Simulation summary

compound  system  functional  remark  NQCC C_Q for ¹⁷O [MHz]  quadrupolar asymmetry
amorphous Ga-Zn oxide (Ga:Zn = 5:1)  O atom (bonded to 3 Ga; 2.93 Å from the defect) at an O vacancy (charge +2; the missing O was bonded to 3 Ga; nearest metals Ga at 2.3 Å, Ga at 2.3 Å, Ga at 2.6 Å, Ga at 2.8 Å and Ga at 3.5 Å)  r²SCAN  such values missed their lab check; a learned potential made the glass  6.39  0.32